Calculated properties

| Crystal | Case | Theory | Remark | N 1s core-level binding energy (CLBE, from the surface's pre-adsorption vacuum level, aligned to one measured peak) [eV] | N 1s relative binding energy (substrate line set to zero) [eV] | N 1s initial-state shift vs. the substrate line [eV] | Screening component of the substrate-referenced nitrogen 1s binding-energy shift [eV] |
|---|---|---|---|---|---|---|---|
| NH2/NH-terminated β-Si3N4(0001) with 6.0 NH2 nm⁻² and 6.0 NH nm⁻² | N atom (in Cl2H2NSi; bonded to 2 H and Si; donating an H bond to N) of the adsorbed product of the step N-SiCl3* + NH3 → N-SiCl2(NH2)* + HCl (earlier: SiCl4 binds at N-H and loses Cl as HCl), adsorbed at an areal density of 0.67/nm² | r2SCAN ΔSCF on r2SCAN+rVV10 geometries | its lab check passed, but had no case like this; the product may have lower forms | 402.63 | 2.21 | 1.08 | 1.13 |